Relaxed structures from a DFT study of the reaction C2H5* → H* + C2H4(g) (β-hydride elimination; the group's β H atom goes to the C atom that bore the alkyl) at the two atoms of one dimer (C-C2H5 and C-H) on otherwise H-covered diamond(001)-2×1

They can include metastable forms and reference structures, such as a clean host or a free molecule. Learned potentials proposed many of the starting structures, and made any amorphous part.

A slab (C114H36), relaxed in r2SCAN+rVV10 with the first 48 atoms held:
150
Lattice="10.0618 0 0 0 10.0618 0 0 0 22.5" pbc="T T F"
H 0 2.59 6
H 2.515 2.59 6
H 5.031 2.59 6
H 7.546 2.59 6
H 0 4.957 6
H 2.515 4.957 6
H 5.031 4.957 6
H 7.546 4.957 6
H 0 7.62 6
H 2.515 7.62 6
H 5.031 7.62 6
H 7.546 7.62 6
H 0 9.988 6
H 2.515 9.988 6
H 5.031 9.988 6
H 7.546 9.988 6
C 0 2.973 7.01
C 2.515 2.973 7.01
C 5.031 2.973 7.01
C 7.546 2.973 7.01
C 0 4.573 7.01
C 2.515 4.573 7.01
C 5.031 4.573 7.01
C 7.546 4.573 7.01
C 0 8.004 7.01
C 2.515 8.004 7.01
C 5.031 8.004 7.01
C 7.546 8.004 7.01
C 0 9.604 7.01
C 2.515 9.604 7.01
C 5.031 9.604 7.01
C 7.546 9.604 7.01
C 1.258 0 7.785
C 3.773 0 7.785
C 6.289 0 7.785
C 8.804 0 7.785
C 1.258 2.515 7.785
C 3.773 2.515 7.785
C 6.289 2.515 7.785
C 8.804 2.515 7.785
C 1.258 5.031 7.785
C 3.773 5.031 7.785
C 6.289 5.031 7.785
C 8.804 5.031 7.785
C 1.258 7.546 7.785
C 3.773 7.546 7.785
C 6.289 7.546 7.785
C 8.804 7.546 7.785
C 1.266 1.258 8.623
C 3.765 1.258 8.624
C 6.296 1.258 8.622
C 8.797 1.257 8.621
C 1.266 6.288 8.623
C 3.765 6.288 8.624
C 6.296 6.288 8.622
C 8.797 6.289 8.621
C 1.268 3.773 8.784
C 3.763 3.773 8.785
C 6.297 3.773 8.783
C 8.794 3.773 8.781
C 1.268 8.804 8.782
C 3.764 8.804 8.781
C 6.299 8.804 8.78
C 8.795 8.804 8.781
C 0 1.258 9.497
C 5.03 1.259 9.499
C 0 6.289 9.497
C 5.03 6.287 9.499
C 2.516 1.259 9.602
C 7.546 1.257 9.594
C -0.001 3.773 9.586
C 5.029 3.773 9.589
C 2.516 6.288 9.602
C 7.546 6.289 9.594
C 0.001 8.804 9.586
C 5.033 8.804 9.582
C 2.516 3.773 9.693
C 7.546 3.773 9.683
C 2.516 8.804 9.687
C 7.547 8.804 9.683
C 0 0.015 10.392
C 5.033 0.014 10.388
C 5.029 2.503 10.398
C 10.06 2.5 10.391
C 5.029 5.043 10.398
C 10.06 5.047 10.391
C 0 7.532 10.392
C 5.033 7.533 10.388
C 2.517 0.013 10.573
C 7.547 0.012 10.568
C 2.516 2.506 10.583
C 7.545 2.501 10.566
C 2.516 5.041 10.583
C 7.545 5.046 10.566
C 2.517 7.534 10.573
C 7.548 7.535 10.568
C 1.168 0.015 11.384
C 3.867 0.012 11.378
C 6.204 0.013 11.377
C 8.892 0.014 11.38
C 1.162 2.502 11.387
C 3.868 2.503 11.4
C 6.203 2.501 11.377
C 8.887 2.499 11.376
C 1.162 5.044 11.387
C 3.868 5.044 11.4
C 6.203 5.046 11.377
C 8.887 5.047 11.376
C 1.168 7.532 11.384
C 3.867 7.534 11.378
C 6.203 7.533 11.377
C 8.892 7.533 11.38
C 4.229 1.247 12.205
C 0.806 1.257 12.208
C 5.85 1.255 12.201
C 9.245 1.258 12.204
C 0.787 3.773 12.18
C 4.229 3.773 12.238
C 5.863 3.773 12.174
C 9.235 3.773 12.169
C 0.806 6.289 12.208
C 4.229 6.299 12.205
C 5.85 6.291 12.201
C 9.245 6.289 12.204
C 0.811 8.804 12.18
C 4.222 8.804 12.174
C 5.848 8.804 12.175
C 9.247 8.804 12.178
H 3.805 1.213 13.211
H 1.237 1.255 13.215
H 6.289 1.253 13.205
H 8.808 1.259 13.208
H 1.174 3.773 13.195
H 6.33 3.774 13.16
H 8.807 3.773 13.177
H 1.237 6.291 13.215
H 3.805 6.333 13.211
H 6.289 6.294 13.204
H 8.808 6.288 13.208
H 1.235 8.805 13.189
H 3.797 8.805 13.183
H 6.272 8.804 13.184
H 8.822 8.804 13.187
C 3.62 3.774 13.661
H 2.969 2.905 13.767
H 2.959 4.636 13.762
C 4.576 3.784 14.849
H 5.232 2.91 14.854
H 5.21 4.674 14.856
H 4.007 3.775 15.782

A slab (C112H32), relaxed in r2SCAN+rVV10 with the first 48 atoms held:
144
Lattice="10.0618 0 0 0 10.0618 0 0 0 22.5" pbc="T T F"
H 0 2.59 6
H 2.515 2.59 6
H 5.031 2.59 6
H 7.546 2.59 6
H 0 4.957 6
H 2.515 4.957 6
H 5.031 4.957 6
H 7.546 4.957 6
H 0 7.62 6
H 2.515 7.62 6
H 5.031 7.62 6
H 7.546 7.62 6
H 0 9.988 6
H 2.515 9.988 6
H 5.031 9.988 6
H 7.546 9.988 6
C 0 2.973 7.01
C 2.515 2.973 7.01
C 5.031 2.973 7.01
C 7.546 2.973 7.01
C 0 4.573 7.01
C 2.515 4.573 7.01
C 5.031 4.573 7.01
C 7.546 4.573 7.01
C 0 8.004 7.01
C 2.515 8.004 7.01
C 5.031 8.004 7.01
C 7.546 8.004 7.01
C 0 9.604 7.01
C 2.515 9.604 7.01
C 5.031 9.604 7.01
C 7.546 9.604 7.01
C 1.258 0 7.785
C 3.773 0 7.785
C 6.289 0 7.785
C 8.804 0 7.785
C 1.258 2.515 7.785
C 3.773 2.515 7.785
C 6.289 2.515 7.785
C 8.804 2.515 7.785
C 1.258 5.031 7.785
C 3.773 5.031 7.785
C 6.289 5.031 7.785
C 8.804 5.031 7.785
C 1.258 7.546 7.785
C 3.773 7.546 7.785
C 6.289 7.546 7.785
C 8.804 7.546 7.785
C 1.265 1.258 8.622
C 3.766 1.258 8.622
C 6.296 1.258 8.622
C 8.796 1.258 8.622
C 1.265 6.289 8.622
C 3.766 6.289 8.622
C 6.296 6.289 8.622
C 8.797 6.289 8.622
C 1.267 3.773 8.782
C 3.763 3.773 8.782
C 6.298 3.773 8.782
C 8.794 3.773 8.782
C 1.267 8.804 8.782
C 3.764 8.804 8.782
C 6.298 8.804 8.782
C 8.794 8.804 8.782
C 0 1.258 9.498
C 5.031 1.258 9.498
C 0 6.289 9.498
C 5.031 6.289 9.498
C 2.515 1.258 9.598
C 7.546 1.258 9.598
C 0 3.773 9.586
C 5.031 3.773 9.586
C 2.516 6.289 9.598
C 7.546 6.288 9.598
C 0 8.804 9.586
C 5.031 8.804 9.586
C 2.515 3.773 9.687
C 7.546 3.773 9.687
C 2.515 8.804 9.687
C 7.546 8.804 9.686
C 0 0.015 10.392
C 5.031 0.015 10.392
C 0 2.501 10.393
C 5.031 2.501 10.393
C 0 5.046 10.393
C 5.031 5.046 10.393
C 0 7.532 10.392
C 5.031 7.532 10.392
C 2.515 0.013 10.572
C 7.546 0.013 10.572
C 2.515 2.503 10.572
C 7.546 2.503 10.572
C 2.515 5.044 10.572
C 7.546 5.043 10.572
C 2.515 7.534 10.572
C 7.546 7.534 10.572
C 1.168 0.014 11.383
C 3.862 0.014 11.382
C 6.2 0.014 11.383
C 8.893 0.014 11.382
C 1.169 2.501 11.383
C 3.862 2.501 11.383
C 6.2 2.501 11.383
C 8.893 2.501 11.383
C 1.169 5.045 11.383
C 3.862 5.045 11.383
C 6.2 5.045 11.383
C 8.893 5.045 11.383
C 1.169 7.532 11.383
C 3.862 7.532 11.383
C 6.199 7.532 11.383
C 8.893 7.532 11.382
C 0.812 1.258 12.206
C 4.219 1.258 12.207
C 5.843 1.258 12.207
C 9.25 1.258 12.206
C 0.813 3.773 12.179
C 4.218 3.773 12.179
C 5.844 3.773 12.179
C 9.249 3.773 12.179
C 0.812 6.289 12.207
C 4.219 6.289 12.207
C 5.843 6.289 12.206
C 9.25 6.289 12.207
C 0.813 8.804 12.179
C 4.218 8.804 12.179
C 5.844 8.804 12.179
C 9.249 8.804 12.179
H 1.247 1.257 13.211
H 3.784 1.258 13.211
H 6.278 1.258 13.211
H 8.815 1.258 13.211
H 1.238 3.773 13.188
H 3.793 3.773 13.188
H 6.268 3.773 13.188
H 8.825 3.773 13.188
H 1.246 6.289 13.212
H 3.784 6.288 13.212
H 6.278 6.289 13.211
H 8.815 6.289 13.211
H 1.237 8.805 13.188
H 3.793 8.805 13.188
H 6.268 8.804 13.189
H 8.824 8.804 13.188
